Simulation summary

at 0 K, r2SCAN predicts that triclinic Rb$_{2}$NbO$_{3}$(OH) (P1) has a max. clamped EO coefficient r$_{ij}$ of 16.88 pm/V, a maximum clamped electro-optic figure of merit n³r of 98.0 pm/V and a highest ratio of constant-strain n³r to relative permittivity along the field of 6.63 pm/V. r2SCAN gives cubic intermetallic SrCa$_{3}$Pt (Pm-3m) a width of the transparency window above the lowest plasmon of 0.00 eV, a spectral bandwidth of optical hyperbolicity of 0.00 eV, a C*$_{ab}$ of 8, a L* value of 81, an a* of 7 and a b* (yellowness/blueness) of 5. HSE06 predicts that cubic cesium gallium hydride CsGaH$_{4}$ (F-43m) has a calculated smallest direct gap of 5.88 eV. PBEsol gives triclinic potassium sodium tin oxide KNaSn$_{2}$O$_{3}$ (P1) a cell volume per atom of 20 Å³/atom. a learned potential, harmonic, on a structure that the potential relaxed and DFT didn't predicts that tetragonal intermetallic Sr$_{2}$PtHg$_{4}$In$_{4}$ (P4/mmm) has a MLIP-predicted lowest ω$_{opt}$(Γ) (< 0 if imaginary) of -30 cm^-1, a MLIP highest zone-center phonon frequency without the non-analytical correction of 162 cm^-1, a lowest phonon frequency at cell-doubling wavevectors from a machine-learning potential (negative if imaginary) of -35 cm^-1, a frequency of the most unstable phonon mode with a machine-learned interatomic potential (negative, or 0 if all modes are stable) of -35 cm^-1 and a maximum phonon frequency (machine-learning potential) of 172 cm^-1. PET-MAD, anharmonic (SCPH), on a structure that the potential relaxed and DFT didn't predicts that Cs3TeS3Cl (P63mc) (temperature: 300) has a lowest static phonon frequency in the supercell at 300 K (SCPH, machine-learned potential) of 10 cm^-1, a static-limit frequency of the lowest-lying mode that doubles the unit cell, from SCPH at 300 K with a machine-learned force field of 10 cm^-1, an anharmonicity score σ^A with quantum zero-point fluctuations at 300 K from SCPH using an MLIP of 0.32, a vibrational free energy at 300 K from SCPH with a machine-learned potential of -65.9 meV atom⁻¹, a SCPH stabilisation temperature with a machine-learned force field of 0.0 K and an anharmonicity measure σ^A at 300 K without zero-point motion (SCPH, machine-learned potential) of 0.32. r2SCAN predicts that monoclinic MgP$_{4}$ (magnesium tetraphosphide) (P2$_{1}$/c) has an ε$_{∞}$ (r2SCAN) of 9.14. r2SCAN+rVV10 gives rhombohedral platinum telluride PtTe (R3m) a heat of formation of -0.3 eV/atom. r2SCAN gives monoclinic lithium iron indium oxide Li$_{2}$FeInO$_{4}$ (Pm) a heat of formation of -1.9 eV/atom. Measurements on MgIn2Te4 (β-Cu2HgI4 type, I-42m) find a density of 5.39 g/cm³. rev-vdW-DF2 predicts that MgIn2Te4 (I-4) has a density ρ of 5.11 g/cm^3 and a decomposition energy ΔE$_{d}$ (compound minus competing phases) of -16 meV atom⁻¹. LDA predicts that Li2ThBr6 (P-31m) has an attenuation length at a wavelength of 30.4 nm from time-dependent DFT of 73.0 nm, an attenuation length at a wavelength of 58.4 nm from time-dependent DFT of 13.5 nm, a 30.4 nm reflectivity calculated with time-dependent DFT of 0.41 %, a 58.4 nm reflectivity calculated with time-dependent DFT of 4.7 % and a ratio of the absorption depth at 30.4 nm to that at 58.4 nm of 5.4. HSE06 gives cubic rubidium rhodium indium hydride Rb$_{2}$RhInH$_{6}$ (Fm-3m) a calculated smallest direct gap of 1.47 eV.